First-principles data

reaction MoCp(CO)2(NO)* + O* → Mo(cyclo[CCHCHCHCH])(CO)2(NO)* + OH* on Mo(110); harmonic transition-state theory on rev-vdW-DF2 (remark: this method missed its lab check on barriers; a ligand is bound by another atom than usual; a much lower path may exist; further bonds break past the saddle); log10 of the backward rate constant in s⁻¹ (300 °C, per site at unit coverages): -1.5